Computed values

We ran r²SCAN on a neutral Sc vacancy defect in ScZrNi$_2$ (space group No. 225) (32-atom host supercell) and found that its mean outward shift of the defect site's first shell of neighbours is 0.192 Å and its largest shift of a host atom is 0.199 Å.
We ran GGA-PBEsol on a neutral Sn vacancy defect (site 3 of 3) in Pb$_4$Sn$_3$Se$_2$Te$_5$ (space group No. 8) (42-atom host supercell) and found that its mean outward shift of the defect site's first shell of neighbours is 0.073 Å and its largest shift of a host atom is 0.181 Å.
We ran r²SCAN on a neutral La vacancy defect (14-fold site) in La$_9$Co$_2$Sn$_3$ (space group No. 164) (28-atom host supercell) and found that its mean outward shift of the defect site's first shell of neighbours is 0.019 Å and its largest shift of a host atom is 0.492 Å.
We ran r²SCAN on a neutral Sr antisite on the Pt site in SrPt$_2$Cd$_4$ (space group No. 136) (28-atom host supercell) and found that its mean outward shift of the defect site's first shell of neighbours is 0.204 Å and its largest shift of a host atom is 0.622 Å.
We ran r²SCAN on a neutral Pt-on-Se antisite in La2PtSe (space group P63/mmc) (32-atom cell) and found that its mean outward shift of the defect site's first shell of neighbours is -0.077 Å and its largest shift of a host atom is 0.079 Å.
When a neutral Ta vacancy defect (site 1 of 3) in Ta$_5$Cr (space group No. 65) (24-atom host supercell) is calculated with r²SCAN, the mean outward shift of the defect site's first shell of neighbours is -0.028 Å and the largest shift of a host atom is 0.199 Å.
We ran r²SCAN on a neutral Cs vacancy defect in CsLaSTe (space group No. 160) (28-atom host supercell) and found that its mean outward shift of the defect site's first shell of neighbours is 0.029 Å and its largest shift of a host atom is 0.133 Å.
We ran r²SCAN on a neutral Zr antisite on the Ti site (site 2 of 2) in Ti$_2$Zr$_2$MoC$_5$ (space group No. 160) (40-atom host supercell) and found that its mean outward shift of the defect site's first shell of neighbours is 0.072 Å and its largest shift of a host atom is 0.154 Å.